{"formula": "amorphous InGaZnO4 of low density (5.24 g/cm³)", "case": "Ga atom (bonded to 4 O; 2.43 Å from the defect) at interstitial H (charge +1; as a hydroxyl; nearest metals Ga at 2.4 Å, Zn at 2.5 Å, In at 2.9 Å, Zn at 2.9 Å and Zn at 3.0 Å)", "xc": "HSE06 on r2SCAN geometries", "remark": "such values missed their lab check; a learned potential made the glass; includes a lasting rearrangement of the glass", "⁷¹Ga quadrupole coupling constant (C_Q) [MHz]": 20.5}